First-principles data

One impact of a neutral 5 eV Ar atom on graphite(0001) (incident at 60° from the normal, on a line that passes 1.79 Å from C at the top and 1.37 Å from C at the top, slab at 0 K, at the moment of the greatest force on the projectile) was studied in r2SCAN molecular dynamics (remark: the total energy wasn't well conserved; one trajectory, not a mean), where its projectile KE equals 3.71 eV.
Within scalar-relativistic PBE0, a neutral Ni atom interacting with a neutral Ga atom in vacuum (lowest electronic state found, relative to the separate atoms) (remark: not checked against measurements) is found to have a potential energy of interaction with the atoms 1.2 Å apart of 34.39 eV, a potential energy of interaction with the atoms 1.3 Å apart of 20.46 eV, a potential energy of interaction with the atoms 1.4 Å apart of 11.91 eV, a potential energy of interaction with the atoms 1.5 Å apart of 6.586 eV, a potential energy of interaction with the atoms 1.6 Å apart of 3.274 eV and a potential energy of interaction with the atoms 1.8 Å apart of 0.021 eV.
One HF molecule in Si27C18O45H54 supercell representing low-k OSG (SiCOH) with 2 terminal methyls per 3 Si (at one cell's bottleneck, centred 1.93 Å from the nearest atom of the undisturbed glass, closest contact H to H 2.10 Å) was studied in r2SCAN+rVV10 (remark: the glass is a bond-switching model; the gas only turns or shifts at the saddle), where its site-to-site jump distance across the barrier equals 0.7 Å, its max. net displacement of a matrix atom in the diffusion jump equals 0.8 Å, its saddle-point energy of that single hop relative to its higher-energy endpoint (lower-precision settings) equals 0.03 eV and its ETS − E(deeper site) for that single hop at coarser settings equals 0.11 eV.
the gas-phase reaction NH3 + Si(CH3)(OSiH3)3 → CH4 + Si(NH2)(OSiH3)3 (second reactant: a molecular model of a methyl; surface modeled: a low-k organosilicate) was studied in ωB97M-V//ωB97X-D3(BJ) (remark: not checked against measurements), where its ΔH‡(298 K) relative to separated reactants on the singlet surface equals 203.7 kJ/mol.
Within r2SCAN with a full core hole, an O atom (neighbours Ga at 1.85 Å (which has 5 O), In at 2.08 Å (5 O), In at 2.24 Å (6 O), Zn at 2.31 Å (5 O)) in non-crystalline In–Ga–Zn oxide with [In]:[Ga]:[Zn] = 2:1:2 (defect-free, quenched sample 2, 1 eV broadening, energy scale calibrated to ZnO's measured peak) (remark: not checked against measurements; a learned potential made the glass) is found to have an O K-edge XAS peak cross-section (1st of 3 peaks) of 0.86 Mb, an absolute height of the 2nd of 3 peaks in the oxygen K-edge absorption spectrum of 0.91 Mb and an oxygen K-edge X-ray absorption cross section at peak 3 of 3 of 0.90 Mb.
Al(NMe2)3 adsorbed on Si(100)-(2×1), with one OH and one H on each dimer, and every OH on the same side of the row (coverage 0.85 per nm², intact) was studied in RPBE-D3//r2SCAN+rVV10 (remark: not checked against measurements; counts from the monomer, though the vapour can be largely dimers; at best metastable, as a reacted form is lower in r2SCAN+rVV10), where its adsorption energy E_ads (negative = exothermic) equals -1.30 eV.
Within HSE06 ΔSCF on r2SCAN+rVV10 geometries, an N atom (in C4H11NSi; bonded to 2 C and Si; accepting an H bond from O) of the adsorbed product of the step O-SiH2(NEt2)* + H → O-SiH(NEt2)* + H2 (earlier: SiH2(NEt2)2 binds at O-H and loses NEt2 as HNEt2) on α-cristobalite SiO2(101) surface with 4.9 single silanol groups per nm² (coverage 0.61 per nm²) (remark: its lab check passed, but had no case like this; the product may have lower forms) is found to have a N 1s core-electron binding energy (CEBE) from the adsorbate-free substrate's vacuum level on a scale anchored to one measured line of 404.40 eV.
An O atom (neighbours Ga at 1.83 Å (which has 4 O), Zn at 1.92 Å (4 O), Zn at 1.92 Å (4 O); 3.5 Å from the defect) at an O vacancy (charge 0; the missing O was bonded to 2 In and 1 Ga; nearest metals Ga at 1.6 Å, In at 1.7 Å, In at 2.2 Å, Zn at 2.7 Å and Ga at 2.7 Å) in non-crystalline In–Ga–Zn oxide with [In]:[Ga]:[Zn] = 1:3:2 was studied in r2SCAN (remark: not checked against measurements; a learned potential made the glass; with the core hole its sign may differ), where its O 1s binding energy shift without final-state effects, relative to the O average in the defect-free film equals -0.37 eV and its change in the atom's initial-state O 1s binding energy on introducing the defect equals -0.96 eV.
Within r2SCAN, a Ga atom (neighbours O at 1.88, 1.89, 1.95, 1.95 and 2.07 Å; nearest metal Ga at 2.84 Å; 4.44 Å from the defect) at an O vacancy holding one H (charge 0; as H on metal; the missing O was bonded to 3 Ga; nearest metals Ga at 1.9 Å, Ga at 2.0 Å, Ga at 3.0 Å, Ga at 3.0 Å and Ga at 3.0 Å) in amorphous Ga2O3 (remark: a learned potential made the glass; this form is never the stable one in HSE06) is found to have a s-orbital spin population in the atom's PAW sphere of 0.005 electrons, a p contribution to the atom's net spin in its projector augmented-wave (PAW) sphere of 0.002 electrons and a d-projected spin population within the atomic PAW sphere of 0.001 electrons.
the surface reaction CH(ads) + O(ads) → OH(ads) + C(ads) on Ru(10-11) was studied in rev-vdW-DF2 (remark: not checked against measurements), where its reaction energy for separately adsorbed reactants and products equals 0.47 eV.
Within r2SCAN, Si substituting for Co at the Σ9 (221)[1-10] symmetric tilt grain boundary in fluorite CoSi2 (2.36 solute atoms per nm²) is found to have a d_min(Si-Si) of 2.34 Å, a min. Si-Co interatomic distance, d_min of 2.36 Å, a QTAIM (Bader) atomic charge of the Si solute of -0.12 e and an extra boundary-normal displacement of the grains compared with the clean boundary (positive = expansion) of 0.10 Å.
Within r2SCAN-D4//ωB97X-D3(BJ), the gas-phase dissociation Ca(OH)2 → Ca(OH) + OH (remark: not checked against measurements) is found to have a BDE(0 K) of 4.54 eV.
Within ωB97M-V//PBE0-D3(BJ), gaseous NbF is found to have an energy of the broken-symmetry triplet relative to the quintet of 46.1 kJ/mol.
A Zn atom (neighbours O at 1.85, 1.95 and 2.01 Å; nearest metal Zn at 3.03 Å; 3.72 Å from the defect) at an O vacancy holding one H (charge 0; as H on metal; the missing O was bonded to 3 In and 1 Zn; nearest metals In at 2.0 Å, In at 2.1 Å, Zn at 2.4 Å, Zn at 3.2 Å and Zn at 3.2 Å) in non-crystalline In–Ga–Zn oxide with [In]:[Ga]:[Zn] = 2:1:3 was studied in HSE06 on r2SCAN geometries (remark: not checked against measurements; a learned potential made the glass; it may ionize in a larger cell; the isotropic part lacks core polarization; this form is never the stable one in HSE06), where its ⁶⁷Zn isotropic hyperfine parameter A_iso equals 138 MHz, its zinc-67 principal hyperfine parameter A of smallest magnitude equals 129 MHz, its intermediate-magnitude principal component of the zinc-67 hyperfine interaction equals 133 MHz and its largest-magnitude principal value of the ⁶⁷Zn hyperfine tensor equals 152 MHz.
wurtzite AlN with Zn on 16.7% of the cation sites and Zr on 16.7% of the cation sites ((0001) film at -2% biaxial strain, one quasi-random Al32Zn8Zr8N48 cell) was studied in r2SCAN+rVV10, where its effective coordination number around N equals 3.8 and its mean N bond length equals 1.921 Å.
Within optB88-vdW//rev-vdW-DF2, CH3C(CH3)CH3* dissociation to CH3C(CH2)CH3* + H* over ε-TaN(10-11) with N termination (remark: the same calculation in rev-vdW-DF2 missed its lab check) is found to have an activation barrier relative to the adsorbed reactant of 0.12 eV.
Pt5GaP in P4/mmm (r2SCAN structure) was studied in r2SCAN + SOC + Boltzmann transport with a constant mean free path (remark: not checked against measurements; the lattice has imaginary phonons at 295 K in one or more functionals), where its transverse orbital magnetoresistance ratio averaged over three axes for field times mean free path of 100 T nm equals 1.2 %, its transverse orbital magnetoresistance ratio averaged over three axes for field times mean free path of 1000 T nm equals 45 %, its orbital magnetoresistance with field parallel to current (average of three axes, B times mean free path = 100 T nm) equals 0.28 % and its orbital magnetoresistance with field parallel to current (average of three axes, B times mean free path = 1000 T nm) equals 10 %.
Within RPBE//r2SCAN+rVV10, the reaction OH(surface) + 1/2 Cl2(g) → Cl(surface) + 1/2 O2(g) + 1/2 H2(g) on (0001)-oriented GaN with OH (θ = 0.75) and H2O (θ = 0.25) on separate top Ga atoms, after Cl-for-OH substitution at an areal density of 1.0 × 10¹⁴ cm⁻² (1.05 nm² cell) (remark: not checked against measurements; the polar slab has an unscreened field; the starting surface has a lower form) is found to have a ΔEr averaged over coverage from 0 to this value of 0.98 eV.
The reaction C3H9OSi* + H* → C3H10OSi at a full inhibitor layer of (dimethylamino)trimethylsilane (bound by SiMe3(NMe2) + H* → SiC3H9* + C2H7N; 2.7 per nm²) on a-Al2O3 (7.2 OH/nm²) (1.11 nm² cell) was studied in r2SCAN+rVV10 (remark: one patch of a glass that a learned potential made; the slab has a lower form), where its Bader charge on the reacting Al atom in the transition state equals 2.59 e and its Bader charge on the reacting H atom in the transition state equals 0.64 e.
AlN, layered hexagonal, buckling suppressed by constraint, Er dopant on 8.33% of cation sites (stress-free, one quasi-random Al44Er4N48 cell) was studied in HSE06 on r2SCAN+rVV10 geometries (remark: this method missed its lab check; 4f levels left out), where its calculated electronic band gap (counting any defect levels) equals 4.13 eV.
Within PBEsol ΔSCF on r2SCAN+rVV10 geometries, a surface Si atom (bonded to 4 Ni and Si, and to Cl of the adsorbate; 0.1 Å above the adsorbate-free surface's top heavy atom) beside reacted SiCl4 (split into Cl3Si (on Ni and Si) and Cl (on Si)) on bare NiSi(010), in the setting Pnma, whose b is the shortest axis (coverage 0.89 per nm²) (remark: its lab check passed, but had no case like this; the thin slab distorts; the surface is metastable, as it has a lower form; other products may be lower) is found to have a binding energy of the Si 2p3/2 photoemission line (zero at the Fermi level, calibrated using one measured line) of 100.00 eV and an EB(Si 2p3/2) − EB(substrate Si 2p3/2) of 0.23 eV.
A Ga atom (bonded to 4 O at 1.84 to 1.91 Å) in reduced-density amorphous InGaZnO4 (ρ = 5.53 g cm⁻³) (defect-free, quenched sample 8) was studied in LAK on r2SCAN geometries (remark: such values missed their lab check; a learned potential made the glass), where its ⁷¹Ga QCC (C_Q) equals 12.4 MHz.
the SiH3SiH2SiH2* → SiH3SiH2* + SiH2* step on the Si-terminated IrSi(011) surface, indexed with b < a < c was studied in RPBE//rev-vdW-DF2 (remark: an adsorbate has partly split; a lower path, on which other bonds change too, may exist), where its activation barrier relative to the adsorbed reactant equals 0.68 eV.
A surface Zr atom (bonded to 6 O, and to O of the adsorbate; 1.6 Å below the adsorbate-free surface's top heavy atom) beside reacted MeSO3H (split into CH3O3S (on Zr) and H (on O)) on surface-hydroxylated m-ZrO2(-111) (4.5 OH_br/nm²) (coverage 0.75 per nm²) was studied in r2SCAN ΔSCF on r2SCAN+rVV10 geometries (remark: its lab check passed, but had no case like this; its calibration, in a metal, may not carry over; other products may be lower; less sure for a transition metal in a compound), where its Zr 3d5/2 core-electron binding energy (CEBE) from the adsorbate-free substrate's vacuum level on a scale anchored to one measured line equals 185.87 eV.